Computed values

PET-OMAD-S+D3(BJ) (machine-learned potential) gives rutile-type SiO$_{2}$ (-3% uniaxial strain parallel to [100]) an elastic strain energy of 7.458 meV atom⁻¹ and a tension-positive uniaxial stress of -10.45 GPa.